Simulation summary

[OFR2] Hf3ZrO (hafnium zirconium oxide) (Pm-3m), sulfur atom occupying an oxygen lattice site, 1 out of 8 (remark: doubtful: it includes the strain energy of another functional's geometry): substitutional energy = 3.16 eV
[r²SCAN] NbVCu2Ge4 (P4mm), Mo substituting for V, 1 in 4: substitutional energy = 0.37 eV